Simulation summary

According to r²SCAN+rVV10, trimethyl(pyrrolidino)silane adsorbed on dried amorphous SiO2, with strained, exposed Si and 1.4 free OH per nm² (molecularly adsorbed at 0.69 per nm²) (remark: one small patch, and a learned potential made the glass; the surface is metastable, as it has a lower form) has a shortest N_ads–Si_surf bond distance of 1.96 Å, a largest change in d(Si–N) from the free to the adsorbed molecule of 0.137 Å, a largest change in d(C–N) from the free to the adsorbed molecule of 0.057 Å and a largest change in d(C–H) from the free to the adsorbed molecule of -0.014 Å.

According to rev-vdW-DF2, SiN(C(CH3)(NCH3))(CH3) adsorbed on Si-terminated NiSi2(111) has a smallest bond length between N of the adsorbate and Si of the surface of 1.89 Å, a smallest bond length between Si of the adsorbate and Ni of the surface of 2.31 Å, a shortest bond from adsorbate Si to surface Si of 2.34 Å, a r_max(C–N), adsorbate-internal bonds of 1.48 Å, a C-C bond length of the adsorbed species of 1.51 Å and an internal N-Si bond length of the adsorbate of 1.82 Å.

At the rev-vdW-DF2 level, SiH3N(CH3)2 adsorbed on the Si-terminated CoSi2(111) surface precovered with 16.1 Si atoms/nm² (A = 1.12 nm²) shows a smallest bond length between N of the adsorbate and Si of the surface of 2.02 Å, an internal C-N bond length of the adsorbate of 1.50 Å, an internal N-Si bond length of the adsorbate of 1.84 Å and a r_max(Si–H), adsorbate-internal bonds of 1.50 Å.

At the rev-vdW-DF2 level, CH3NH2 adsorbate on IrSi(011) with Si termination, indexed with axes b < a < c shows a smallest bond length between N of the adsorbate and Si of the surface of 1.95 Å, an internal C-H bond length of the adsorbate of 1.10 Å, an internal C-N bond length of the adsorbate of 1.49 Å and an internal N-H bond length of the adsorbate of 1.03 Å.

At the rev-vdW-DF2 level, SiI2N(C(CH3)(NCH3))(CH3) at the Ni/Si-terminated NiSi(111) surface (remark: some starts fell apart, so it may be short-lived) shows a smallest bond length between N of the adsorbate and Si of the surface of 1.93 Å, a smallest bond length between C of the adsorbate and Si of the surface of 1.99 Å, a smallest bond length between Si of the adsorbate and Ni of the surface of 2.20 Å, a r_max(C–N), adsorbate-internal bonds of 1.62 Å, a C-C bond length of the adsorbed species of 1.52 Å and an internal N-Si bond length of the adsorbate of 1.75 Å.

At the rev-vdW-DF2 level, NH2 adsorbed on Si/Ti-terminated C54-TiSi2(131) (axes a < b < c) shows a smallest bond length between N of the adsorbate and Si of the surface of 1.87 Å, a smallest bond length between N of the adsorbate and Ti of the surface of 2.20 Å and a r_max(N–H), adsorbate-internal bonds of 1.03 Å.

According to rev-vdW-DF2, NH2 adsorbed on tetragonal MoSi2(110) with mixed Mo/Si termination has a smallest bond length between N of the adsorbate and Si of the surface of 1.85 Å, a smallest bond length between N of the adsorbate and Mo of the surface of 2.31 Å and a r_max(N–H), adsorbate-internal bonds of 1.03 Å.